Simulation summary

## diamond cubic silicon (Fd-3m), substitutional Co (CoSi), charge -1, spin 1, about Cs symmetry, nucleus: Si with 1 Co at 2.31 Å and 3 Si at 2.33 to 2.38 Å, 2.31 Å from the atom with the most spin, mean of 2 alike
HSE results
integrated spin magnetization in the atom's Voronoi volume: -0.012 electrons
atomic s spin population ρ$_s$ (PAW sphere): -0.004 electrons
spin-up minus spin-down p occupation in the atom's PAW sphere: -0.023 electrons
N$_d$↑ − N$_d$↓ in the atom's PAW sphere: 0.003 electrons

## alpha-quartz SiO2 (P3221), Ag on Si's site, charge -2, spin 1/2, about C2 symmetry, nucleus: Ag with 4 O at 1.98 to 2.19 Å, part of the defect and with the most spin
PBEsol on HSE06 geometries results
integrated spin magnetization in the atom's Voronoi volume: 0.497 electrons

## 4H-silicon carbide, O–Cl defect pair (O$_{i}$–Cl$_{C}$), 4H polytype, charge 0, spin 1/2, on the quasi-cubic site of C, about Cs symmetry, nucleus: Si with 3 C at 1.85 Å, 1 Cl at 2.21 Å and 2 Si at 2.59 Å, with the most spin
r2SCAN on HSE06 geometries results
integrated spin magnetization in the atom's Voronoi volume: 0.337 electrons

## β-Si3N4 (P63/m), Mn on Si's site, charge -1, spin 2, about Cs symmetry, nucleus: Si with 4 N at 1.69 to 1.75 Å, 3.1 Å from the atom with the most spin, mean of 2 alike
DD-PBE0 on HSE06 geometries results
integrated spin magnetization in the atom's Voronoi volume: 0.011 electrons

## zinc-blende Si$_{0.5}$Ge$_{0.5}$, F–vacancy defect pair (F$_{i}$–V$_{Ge}$), an ordered alloy, charge -2, spin 1/2, about Cs symmetry, nucleus: F with 1 Si at 1.62 Å, part of the defect, 2.77 Å from the atom with the most spin
r2SCAN on HSE06 geometries results
integrated spin magnetization in the atom's Voronoi volume: 0.024 electrons

## Si2N2O (Cmc21), C on N's site next to a vacancy of N, charge -1, spin 1/2, about C1 symmetry, nucleus: Si with 1 O at 1.62 Å and 3 N at 1.70 to 1.72 Å, 2.95 Å from the atom with the most spin
DD-PBE0 on HSE06 geometries results
integrated spin magnetization in the atom's Voronoi volume: 0.011 electrons

## monoclinic hafnium oxide, Si atom occupying a Hf lattice site (SiHf), charge -1, spin 1/2, about C1 symmetry, nucleus: Hf with 7 O at 2.03 to 2.24 Å, 3.46 Å from the atom with the most spin
DD-PBE0 on HSE06 geometries results
integrated spin magnetization in the atom's Voronoi volume: 0.009 electrons

## monoclinic ZrO2 (P21/c), F on O's site next to a vacancy of O, charge 0, spin 1/2, on the O site with 4 Zr at a mean 2.21 Å and the O site with 3 Zr at a mean 2.09 Å, about C1 symmetry, nucleus: Zr with 6 O at 2.09 to 2.26 Å, 3.34 Å from the atom with the most spin
r2SCAN on HSE06 geometries results
integrated spin magnetization in the atom's Voronoi volume: 0.129 electrons